gaseous In(acnac)3 (acnac: 4-methylamino-3-penten-2-onato) was studied in PBE0-D3(BJ), where its shortest In–N bond distance between the central atom and a ligand equals 2.206 Å, its longest In–N coordination distance at the In center equals 2.231 Å, its shortest In–O bond distance between the central atom and a ligand equals 2.147 Å, its longest In–O coordination distance at the In center equals 2.181 Å, its IAO charge on the central In equals 1.20 e and its Q_Bader of the central In equals 1.96 e.